{"formula": "tetragonal KNaS", "sg": "No. 129", "xc": "r2SCAN+D3(BJ)-ATM", "cell volume per atom [Å^3/atom]": 25.2}
{"formula": "Co4Al3Ge", "sg": "Pmmm", "xc": "r²SCAN", "cell volume per atom [Å^3/atom]": 11.4}